Simulation summary

Crystal, System, Theory, A_iso(¹³C) [MHz], Dipolar ¹³C hyperfine coupling constant T (A∥ = a_iso + 2T) [MHz], Site spin magnetisation (Voronoi-cell integration) [electrons], s-projected spin magnetization within the atom's PAW sphere [electrons], net p-electron spin within the atom's projector augmented-wave sphere [electrons]
4H-SiC, "O_i–Cl_C center, 4H polytype, charge 0, spin 1/2, on the quasi-cubic site of C, about Cs symmetry, nucleus: C with 4 Si at 1.85 to 1.89 Å, 1.85 Å from the atom with the most spin, mean of 2 alike", HSE06 hybrid DFT, 59.4, 1.93, 0.037, 0.008, 0.007